First-principles data

At the r2SCAN on PBEsol geometries level, randomly placed Pt atoms on Cu sites in Cu (Fm-3m) (12.0 per 100 lattice sites) shows a rough proportion of the projected density of states (PDOS) at the Fermi energy due to copper of 77 % and a rough proportion of the projected density of states (PDOS) at the Fermi energy due to platinum of 23 %.